Relaxed structures from a DFT study of Ir on Si's site in SiGe (F-43m)

They can include metastable forms and reference structures, such as a clean host or a free molecule. Learned potentials proposed many of the starting structures, and made any amorphous part.

A periodic cell (Ge108IrSi107, charge +1), relaxed in HSE06:
216
Lattice="-0.0001 0 -16.6403 16.6402 0 0.0001 0 -16.6402 0" pbc="T T T"
Ge 5.558 -16.638 -16.638
Ge 2.775 -13.855 -16.638
Ge 13.869 -13.869 -16.634
Ge -0.002 -5.558 -16.638
Ge 5.545 -5.545 -16.634
Ge 13.855 -2.775 -16.638
Si 1.409 -15.252 -15.252
Si 12.479 -15.255 -15.255
Si 9.707 -12.48 -15.253
Si 15.255 -12.479 -15.255
Si 1.387 -9.707 -15.252
Si 6.934 -9.706 -15.253
Si 12.48 -9.707 -15.253
Si 4.158 -6.935 -15.255
Si 9.706 -6.934 -15.253
Si 1.364 -4.162 -15.252
Si 6.935 -4.158 -15.255
Si 4.162 -1.364 -15.252
Si 9.707 -1.387 -15.252
Si 15.252 -1.409 -15.252
Si 6.939 -15.249 -15.249
Si 4.165 -12.475 -15.249
Si 15.249 -6.939 -15.249
Si 12.475 -4.165 -15.249
Ge 2.775 -16.638 -13.855
Ge 13.869 -16.634 -13.868
Ge 5.548 -13.866 -13.866
Ge 11.094 -13.866 -13.866
Ge 16.634 -13.869 -13.868
Ge 2.774 -11.092 -13.866
Ge 8.321 -11.093 -13.866
Ge 13.866 -11.094 -13.866
Ge 0 -8.322 -13.866
Ge 5.548 -8.32 -13.866
Ge 11.093 -8.321 -13.866
Ge 2.78 -5.545 -13.869
Ge 8.32 -5.548 -13.866
Ge 13.866 -5.548 -13.866
Ge -0.002 -2.775 -13.855
Ge 5.545 -2.78 -13.869
Ge 11.092 -2.774 -13.866
Ge 8.322 0 -13.866
Si 9.708 -15.253 -12.479
Si 15.255 -15.255 -12.479
Si 4.165 -15.249 -12.475
Si 1.391 -12.483 -12.482
Si 6.935 -12.479 -12.479
Si 12.48 -12.48 -12.48
Si 4.16 -9.706 -12.479
Si 9.707 -9.707 -12.48
Si 15.254 -9.707 -12.479
Si 1.383 -6.931 -12.482
Si 6.934 -6.934 -12.48
Si 12.479 -6.934 -12.479
Si 4.158 -4.158 -12.478
Si 9.706 -4.16 -12.479
Si 15.249 -4.165 -12.475
Si 1.387 -1.387 -12.475
Si 6.931 -1.382 -12.482
Si 12.483 -1.391 -12.482
Ge 2.774 -13.866 -11.092
Ge 8.321 -13.867 -11.093
Ge 13.866 -13.866 -11.093
Ge -0.001 -11.095 -11.095
Ge 5.547 -11.093 -11.093
Ge 11.093 -11.093 -11.093
Ge 2.774 -8.318 -11.095
Ge 8.32 -8.32 -11.093
Ge 13.867 -8.321 -11.093
Ge 0 -5.548 -11.092
Ge 5.548 -5.548 -11.093
Ge 11.093 -5.547 -11.093
Ge 2.774 -2.773 -11.091
Ge 8.319 -2.774 -11.095
Ge 13.866 -2.774 -11.092
Ge 0 0 -11.091
Ge 5.548 0 -11.092
Ge 11.095 0.001 -11.095
Si 1.387 -15.253 -9.707
Si 6.934 -15.253 -9.706
Si 12.48 -15.253 -9.707
Si 4.16 -12.48 -9.706
Si 9.707 -12.48 -9.707
Si 15.254 -12.479 -9.707
Si 1.387 -9.707 -9.707
Si 6.934 -9.707 -9.707
Si 12.48 -9.707 -9.707
Si 4.16 -6.934 -9.707
Si 9.707 -6.934 -9.707
Si 15.254 -6.934 -9.706
Si 1.387 -4.161 -9.707
Si 6.934 -4.16 -9.707
Si 12.48 -4.16 -9.706
Si 4.161 -1.387 -9.707
Si 9.707 -1.387 -9.707
Si 15.253 -1.387 -9.707
Ge 0 -13.866 -8.322
Ge 5.548 -13.866 -8.32
Ge 11.093 -13.866 -8.321
Ge 2.775 -11.095 -8.318
Ge 8.321 -11.093 -8.32
Ge 13.867 -11.093 -8.321
Ge -0.001 -8.318 -8.318
Ge 5.547 -8.321 -8.321
Ge 11.093 -8.32 -8.32
Ge 2.774 -5.548 -8.322
Ge 8.321 -5.547 -8.32
Ge 13.866 -5.548 -8.32
Ge 0 -2.773 -8.323
Ge 5.548 -2.774 -8.321
Ge 11.095 -2.774 -8.318
Ge 2.774 0 -8.323
Ge 8.319 0.001 -8.318
Ge 13.866 0 -8.322
Si 4.158 -15.255 -6.935
Si 9.706 -15.253 -6.934
Si 15.249 -15.249 -6.939
Si 1.383 -12.482 -6.931
Si 6.934 -12.48 -6.933
Si 12.479 -12.479 -6.934
Si 4.16 -9.707 -6.934
Si 9.707 -9.707 -6.934
Si 15.254 -9.706 -6.934
Si 1.391 -6.931 -6.931
Si 6.935 -6.934 -6.934
Si 12.48 -6.934 -6.933
Si 4.165 -4.165 -6.939
Si 9.708 -4.16 -6.934
Si 15.256 -4.158 -6.935
Si 1.387 -1.387 -6.939
Si 6.931 -1.391 -6.931
Si 12.483 -1.382 -6.931
Ge 16.639 -16.638 -5.558
Ge 2.775 -2.775 -5.558
Ge 5.545 -16.634 -5.545
Ge 2.78 -13.869 -5.545
Ge 8.32 -13.866 -5.547
Ge 13.866 -13.866 -5.548
Ge 0 -11.092 -5.547
Ge 5.548 -11.094 -5.547
Ge 11.093 -11.093 -5.547
Ge 2.774 -8.322 -5.547
Ge 8.321 -8.321 -5.547
Ge 13.866 -8.32 -5.547
Ge 5.548 -5.548 -5.548
Ge 11.094 -5.548 -5.547
Ge 16.634 -5.545 -5.545
Ge 8.322 -2.774 -5.547
Ge 13.869 -2.78 -5.545
Ge 11.092 0 -5.547
Si 1.364 -15.252 -4.161
Si 6.935 -15.255 -4.158
Si 12.475 -15.249 -4.164
Si 4.158 -12.479 -4.158
Si 9.706 -12.479 -4.16
Si 15.249 -12.475 -4.164
Si 1.387 -9.707 -4.161
Si 6.934 -9.707 -4.16
Si 12.48 -9.706 -4.16
Si 4.165 -6.939 -4.164
Si 9.708 -6.934 -4.16
Si 15.256 -6.935 -4.158
Si 1.409 -4.161 -4.161
Si 6.939 -4.165 -4.164
Si 12.479 -4.158 -4.158
Si 4.162 -1.409 -4.161
Si 9.707 -1.387 -4.161
Si 15.252 -1.364 -4.161
Ge 13.855 -16.638 -2.775
Ge -0.002 -13.855 -2.775
Ge 5.545 -13.869 -2.779
Ge 11.092 -13.866 -2.773
Ge 2.774 -11.091 -2.773
Ge 8.319 -11.095 -2.774
Ge 13.866 -11.092 -2.773
Ge 0 -8.323 -2.773
Ge 5.548 -8.322 -2.773
Ge 11.095 -8.318 -2.774
Ge 2.775 -5.558 -2.775
Ge 8.322 -5.548 -2.773
Ge 13.869 -5.545 -2.779
Ge 0.004 -2.769 -2.769
Ge 5.559 -2.775 -2.775
Ge 11.091 -2.773 -2.773
Ge 2.769 -0.004 -2.769
Ge 8.323 0 -2.773
Si 4.162 -15.252 -1.364
Si 9.707 -15.253 -1.386
Si 15.252 -15.252 -1.409
Si 1.387 -12.475 -1.386
Si 6.931 -12.483 -1.382
Si 12.483 -12.482 -1.391
Si 4.161 -9.707 -1.386
Si 9.707 -9.707 -1.386
Si 15.253 -9.707 -1.386
Si 1.387 -6.939 -1.386
Si 6.931 -6.931 -1.391
Si 12.483 -6.931 -1.382
Si 4.162 -4.161 -1.409
Si 9.707 -4.161 -1.386
Si 15.252 -4.162 -1.364
Ir 1.386 -1.387 -1.386
Si 6.939 -1.387 -1.386
Si 12.475 -1.387 -1.386
Ge 8.322 -13.866 0
Ge 0 -11.091 0
Ge 5.548 -11.092 0
Ge 11.095 -11.095 0.001
Ge 2.774 -8.323 0
Ge 8.319 -8.318 0.001
Ge 13.866 -8.322 0
Ge 11.092 -5.548 0
Ge 2.77 -2.769 -0.004
Ge 8.323 -2.773 0
Ge 0.004 -0.004 -0.004
Ge 11.091 0 0

A periodic cell (Ge108IrSi107, net moment 1 μB), relaxed in HSE06:
216
Lattice="-0.0001 0 -16.6403 16.6402 0 0.0001 0 -16.6402 0" pbc="T T T"
Ge 2.777 -13.869 -16.637
Ge 5.547 -5.543 -16.634
Ge 8.323 -2.774 -16.639
Ge 2.837 -2.713 -16.573
Ge 5.558 0.001 -16.628
Si 1.404 -15.275 -15.265
Si 12.485 -15.256 -15.259
Si 4.162 -12.48 -15.252
Si 9.713 -12.478 -15.254
Si 15.26 -12.488 -15.26
Si 1.388 -9.705 -15.256
Si 6.935 -9.708 -15.253
Si 12.488 -9.705 -15.258
Si 4.161 -6.933 -15.252
Si 9.711 -6.937 -15.254
Si 15.262 -6.918 -15.263
Si 12.48 -4.161 -15.256
Si 1.398 -4.143 -15.254
Si 9.709 -1.386 -15.253
Si 15.272 -1.404 -15.272
Si 6.942 -15.248 -15.249
Si 6.941 -4.161 -15.248
Si 4.223 -1.374 -15.19
Ge 0.006 -13.879 -13.878
Ge 5.549 -13.866 -13.865
Ge 11.1 -13.867 -13.87
Ge 2.774 -11.092 -13.868
Ge 8.323 -11.094 -13.866
Ge 13.873 -11.097 -13.873
Ge 0.002 -8.313 -13.874
Ge 5.548 -8.321 -13.866
Ge 11.098 -8.324 -13.869
Ge 8.326 -5.551 -13.866
Ge 2.78 -5.544 -13.865
Ge 13.87 -5.545 -13.87
Ge 0.005 -2.776 -13.863
Ge 11.096 -2.774 -13.869
Ge 2.786 0.001 -13.854
Ge 8.326 0.001 -13.864
Ge 13.881 -0.001 -13.881
Ge 5.587 -2.781 -13.827
Si 9.712 -15.252 -12.481
Si 15.259 -15.256 -12.485
Si 4.165 -15.248 -12.471
Si 1.39 -12.485 -12.487
Si 6.935 -12.48 -12.478
Si 12.484 -12.479 -12.484
Si 4.161 -9.708 -12.479
Si 9.709 -9.707 -12.48
Si 15.257 -9.705 -12.488
Si 1.389 -6.933 -12.481
Si 6.935 -6.934 -12.479
Si 12.484 -6.934 -12.484
Si 4.166 -4.162 -12.473
Si 9.71 -4.161 -12.48
Si 15.256 -4.161 -12.48
Si 1.391 -1.387 -12.478
Si 6.956 -1.382 -12.457
Si 12.489 -1.389 -12.489
Ge 2.775 -13.863 -11.089
Ge 8.321 -13.868 -11.092
Ge 13.869 -13.867 -11.1
Ge 0.002 -11.094 -11.102
Ge 5.547 -11.094 -11.091
Ge 11.095 -11.095 -11.095
Ge 2.774 -8.322 -11.092
Ge 8.321 -8.321 -11.092
Ge 13.869 -8.324 -11.098
Ge 5.548 -5.551 -11.087
Ge 0.001 -5.549 -11.094
Ge 11.096 -5.55 -11.096
Ge 2.775 -2.774 -11.091
Ge 8.331 -2.777 -11.083
Ge 13.868 -2.774 -11.096
Ge 0.002 0 -11.094
Ge 5.55 0.001 -11.087
Ge 11.098 -0.001 -11.099
Si 1.387 -15.252 -9.707
Si 6.933 -15.252 -9.701
Si 12.48 -15.252 -9.712
Si 4.159 -12.477 -9.701
Si 9.707 -12.48 -9.707
Si 15.254 -12.477 -9.713
Si 1.387 -9.711 -9.707
Si 6.933 -9.707 -9.705
Si 12.48 -9.707 -9.709
Si 4.16 -6.937 -9.703
Si 9.707 -6.933 -9.707
Si 15.254 -6.937 -9.711
Si 1.387 -4.162 -9.707
Si 6.934 -4.161 -9.703
Si 12.479 -4.161 -9.71
Si 4.161 -1.386 -9.705
Si 9.707 -1.385 -9.707
Si 15.253 -1.386 -9.709
Ge 5.544 -13.867 -8.314
Ge 11.092 -13.868 -8.321
Ge 16.638 -13.863 -8.325
Ge 2.772 -11.094 -8.312
Ge 8.319 -11.095 -8.319
Ge 13.866 -11.094 -8.323
Ge -0.001 -8.322 -8.321
Ge 5.545 -8.324 -8.315
Ge 11.092 -8.321 -8.321
Ge 13.865 -5.551 -8.326
Ge 2.772 -5.549 -8.319
Ge 8.318 -5.55 -8.317
Ge 5.545 -2.774 -8.318
Ge 11.083 -2.777 -8.33
Ge 16.638 -2.774 -8.323
Ge 2.771 0 -8.32
Ge 8.315 -0.001 -8.315
Ge 13.863 0.001 -8.326
Si 12.457 -1.382 -6.956
Si 4.155 -15.256 -6.929
Si 9.701 -15.252 -6.933
Si 15.248 -15.248 -6.943
Si 1.383 -12.485 -6.927
Si 6.93 -12.479 -6.93
Si 12.478 -12.48 -6.935
Si 4.156 -9.705 -6.925
Si 9.705 -9.707 -6.933
Si 15.253 -9.708 -6.934
Si 1.385 -6.933 -6.933
Si 6.93 -6.934 -6.93
Si 12.478 -6.934 -6.935
Si 4.158 -4.161 -6.934
Si 9.703 -4.16 -6.934
Si 15.248 -4.161 -6.941
Si 1.383 -1.386 -6.936
Si 6.924 -1.389 -6.924
Ge 2.768 -2.776 -5.551
Ge 13.827 -2.781 -5.586
Ge 11.087 0.001 -5.55
Ge 16.628 0.001 -5.56
Ge 2.767 -13.879 -5.537
Ge 8.314 -13.867 -5.544
Ge 13.865 -13.866 -5.549
Ge -0.001 -11.092 -5.546
Ge 5.541 -11.097 -5.541
Ge 11.091 -11.094 -5.547
Ge 2.771 -8.313 -5.54
Ge 8.315 -8.324 -5.545
Ge 13.865 -8.32 -5.548
Ge 11.088 -5.551 -5.548
Ge 5.544 -5.545 -5.544
Ge 16.634 -5.543 -5.548
Ge 8.318 -2.774 -5.545
Ge 5.532 -0.001 -5.532
Si 1.369 -15.275 -4.15
Si 6.928 -15.256 -4.154
Si 12.471 -15.248 -4.165
Si 4.154 -12.488 -4.154
Si 9.7 -12.478 -4.159
Si 15.252 -12.479 -4.162
Si 1.386 -9.705 -4.158
Si 6.925 -9.705 -4.156
Si 12.479 -9.708 -4.161
Si 4.151 -6.918 -4.151
Si 9.703 -6.937 -4.16
Si 15.252 -6.932 -4.161
Si 6.933 -4.161 -4.158
Si 12.473 -4.161 -4.166
Si 1.375 -4.141 -4.158
Si 9.704 -1.386 -4.16
Si 15.191 -1.374 -4.223
Si 4.141 -1.404 -4.142
Ge 5.535 -13.88 -2.767
Ge 11.089 -13.863 -2.775
Ge 16.636 -13.868 -2.777
Ge 2.77 -11.095 -2.771
Ge 8.312 -11.094 -2.772
Ge 13.868 -11.092 -2.774
Ge 0.001 -8.315 -2.772
Ge 5.54 -8.313 -2.771
Ge 11.093 -8.321 -2.774
Ge 2.764 -5.522 -2.764
Ge 8.319 -5.548 -2.772
Ge 13.867 -5.542 -2.779
Ge 5.549 -2.776 -2.768
Ge 11.091 -2.774 -2.775
Ge 16.578 -2.71 -2.839
Ge 8.32 0 -2.771
Ge 13.855 0.001 -2.786
Ge 2.72 -0.043 -2.725
Si 4.147 -15.277 -1.37
Si 9.707 -15.252 -1.387
Si 15.266 -15.276 -1.404
Si 1.387 -12.487 -1.387
Si 6.927 -12.486 -1.383
Si 12.487 -12.486 -1.39
Si 4.158 -9.705 -1.386
Si 9.707 -9.71 -1.387
Si 15.256 -9.705 -1.388
Si 1.387 -6.924 -1.387
Si 6.932 -6.932 -1.384
Si 12.482 -6.932 -1.389
Si 9.707 -4.162 -1.387
Si 4.157 -4.141 -1.374
Si 15.258 -4.139 -1.399
Ir 1.388 -1.494 -1.385
Si 6.935 -1.386 -1.383
Si 12.478 -1.386 -1.391
Ge 8.324 -13.863 0.002
Ge 13.878 -13.879 -0.006
Ge 0.003 -11.095 -0.003
Ge 5.546 -11.092 0.001
Ge 11.101 -11.094 -0.002
Ge 2.772 -8.315 -0.001
Ge 8.321 -8.322 0.001
Ge 13.874 -8.313 -0.002
Ge 0.009 -5.522 -0.009
Ge 11.095 -5.548 -0.001
Ge 13.864 -2.776 -0.005
Ge 0.051 -0.043 -0.05
Ge 11.094 0 -0.002
